DFT results

[DFT (PBEsol)] NiCo3Si8 (Cmmm), neutral Si interstitial, 24-atom cell: mean density of states in a window of roughly ±0.4 eV centred on EF = 0.246 states/eV per atom
[PBE+D3(BJ)] SbVSe4 (P-6m2), W substituting for V, 1 in 4: mean density of states in a window of roughly ±0.4 eV centred on EF = 0.525 states/eV per atom, near-EF spin polarization = -13.80 %, net magnetic moment of the simulation cell (spin only) = 2.241 μB, largest local magnetic moment (spin contribution) = 0.709 μB
[DFT (r2SCAN)] YCo2Ge2 (I4/mmm), neutral Y vacancy, 25-atom cell (remark: doubtful: the average over energy may be far from the value at the Fermi level itself, and can even change the other way): mean density of states in a window of roughly ±0.4 eV centred on EF = 0.539 states/eV per atom
[DFT (r2SCAN)] monoclinic TaVN2 (Cm), C_N defect (site 2 of 6), x_C = 16.7%: mean density of states in a window of roughly ±0.4 eV centred on EF = 0.171 states/eV per atom
[DFT (LDA)] hexagonal Co4CuAg3 (P-6m2): mean density of states in a window of roughly ±0.4 eV centred on EF = 1.160 states/eV per atom, near-EF spin polarization = -70.59 %, largest local magnetic moment (spin contribution) = 1.621 μB, ΔH_mix relative to CoAg (P-6m2) and CoCu (P-6m2) = 21.58 meV per atom
[r2SCAN+rVV10] PtSSe (C2/m) (remark: doubtful: the average over energy may be far from the value at the Fermi level itself, and can even change the other way): mean density of states in a window of roughly ±0.4 eV centred on EF = 0.077 states/eV per atom
[DFT (r2SCAN)] orthorhombic Pt3Pd3GeSi2 (Amm2): mean density of states in a window of roughly ±0.4 eV centred on EF = 0.206 states/eV per atom
[SCAN] hexagonal HfTaN2 (P-6m2), neutral N_i defect, 36 atoms/cell: mean density of states in a window of roughly ±0.4 eV centred on EF = 0.284 states/eV per atom
[DFT (PBE)] CoNi3Si8 (P4/mmm), neutral Ni vacancy (site 1 of 2), 48-atom cell: mean density of states in a window of roughly ±0.4 eV centred on EF = 0.220 states/eV per atom
[DFT (PBE)] PbGe11 (P3m1), neutral Ge vacancy (site 3 of 11), 48-atom cell (remark: doubtful): mean density of states in a window of roughly ±0.4 eV centred on EF = 0.210 states/eV per atom
[DFT (PBEsol)] rhombohedral PtAu (R-3m), neutral Au_i defect, 32 atoms/cell (remark: doubtful): mean density of states in a window of roughly ±0.4 eV centred on EF = 0.661 states/eV per atom
[DFT (r2SCAN)] trigonal ordered W0.5Mo0.5C (P-3m1), In_Mo defect, x_In = 25%: mean density of states in a window of roughly ±0.4 eV centred on EF = 0.285 states/eV per atom
[GFN1-xTB (tight binding)] trigonal Ge4Si3C (P3m1), neutral Ge_Si defect (site 3 of 3), 32 atoms/cell: mean density of states in a window of roughly ±0.4 eV centred on EF = 0.160 states/eV per atom
[DFT (LDA)] monoclinic ordered Zr0.5Ti0.5Si (P21/m), Zn_Si defect (next to 2 Si, 4 Ti and 3 Zr), +1% biaxial strain in the (100) plane (indexed on the ordered cell), 6.25% Zn doping: mean density of states in a window of roughly ±0.4 eV centred on EF = 0.434 states/eV per atom
[DFT (r2SCAN)] orthorhombic Ti2HfCN2 (Imm2), neutral Vac_C defect, 30 atoms/cell: mean density of states in a window of roughly ±0.4 eV centred on EF = 0.354 states/eV per atom
[DFT (PBEsol)] tetragonal ordered PtGe0.5Si0.5 (P4mm), neutral Si_Ge defect, 32 atoms/cell: mean density of states in a window of roughly ±0.4 eV centred on EF = 0.188 states/eV per atom
[DFT (r2SCAN)] monoclinic PtPdSi2 (P21/m), Ge_Si defect (site 1 of 2), x_Ge = 25%: mean density of states in a window of roughly ±0.4 eV centred on EF = 0.248 states/eV per atom
[DFT (PBEsol)] trigonal Co2NiCu2 (P3m1) (remark: doubtful): mean density of states in a window of roughly ±0.4 eV centred on EF = 0.851 states/eV per atom, near-EF spin polarization = -54.41 %
[DFT (PBEsol)] trigonal NbGe2 (P3212), neutral Vac_Ge defect, 27 atoms/cell: mean density of states in a window of roughly ±0.4 eV centred on EF = 0.386 states/eV per atom
[DFT (PBEsol)] orthorhombic Ti3NiSi4 (Pmc21), Ta_Ti defect (site 3 of 3), x_Ta = 16.7%: mean density of states in a window of roughly ±0.4 eV centred on EF = 0.548 states/eV per atom
[DFT (PBE)] cubic Li2PdIn (F-43m): mean density of states in a window of roughly ±0.4 eV centred on EF = 0.386 states/eV per atom
[PBE+D3(BJ)] trigonal ordered ScTe0.5Se0.5 (P3m1): mean density of states in a window of roughly ±0.4 eV centred on EF = 0.592 states/eV per atom
[DFT (PBEsol)] delta′-Ti2N (I41/amd): mean density of states in a window of roughly ±0.4 eV centred on EF = 0.469 states/eV per atom
[DFT (PBE)] monoclinic Pt2AuAg (P2/m), Ga_Au defect, x_Ga = 25%: mean density of states in a window of roughly ±0.4 eV centred on EF = 0.478 states/eV per atom
[DFT (PBEsol)] monoclinic YHf (C2/m): mean density of states in a window of roughly ±0.4 eV centred on EF = 1.190 states/eV per atom, unscreened plasma energy averaged over polarisation directions = 3.266 eV, product of resistivity and electron mean free path, averaged over directions = 14.32 10⁻¹⁶ Ω m², mixing energy relative to Y and Hf in the P63/mmc structure = 146.6 meV per atom
[DFT (r2SCAN)] NiCuO4 (Imma), Sn substituting for Ni, 1 in 4 (remark: doubtful: a missing or small moment may come from starting with too little spin, or none): mean density of states in a window of roughly ±0.4 eV centred on EF = 0.537 states/eV per atom
[DFT (PBE)] orthorhombic NbWSSe3 (Pmm2), neutral W_Nb defect (next to 6 Se), 24 atoms/cell: mean density of states in a window of roughly ±0.4 eV centred on EF = 0.354 states/eV per atom
[DFT (PBEsol)] orthorhombic ordered PdGe0.5Si0.5 (Pmn21), Sb_Ge defect, -3% biaxial strain in the (010) plane (indexed on the ordered cell), 12.5% Sb doping: mean density of states in a window of roughly ±0.4 eV centred on EF = 0.277 states/eV per atom
[r2SCAN+D3(BJ)] triclinic NbWMo2S8 (P1), neutral Vac_S defect (site 6 of 8), 24 atoms/cell: mean density of states in a window of roughly ±0.4 eV centred on EF = 0.228 states/eV per atom
[DFT (PBE)] rhombohedral PdNi (R-3m), Al_Ni defect, x_Al = 25% (remark: doubtful): mean density of states in a window of roughly ±0.4 eV centred on EF = 1.067 states/eV per atom, near-EF spin polarization = -34.26 %
[DFT (LDA)] trigonal Ge2SbGaTe5 (P3m1), Br_Te defect (next to 6 Ge), x_Br = 20% (remark: doubtful: the average over energy may be far from the value at the Fermi level itself, and can even change the other way): mean density of states in a window of roughly ±0.4 eV centred on EF = 0.239 states/eV per atom
[DFT (PBEsol)] tetragonal ordered Hf0.5Zr0.5N (I41/amd), neutral Zr_Hf defect, 32 atoms/cell: mean density of states in a window of roughly ±0.4 eV centred on EF = 0.310 states/eV per atom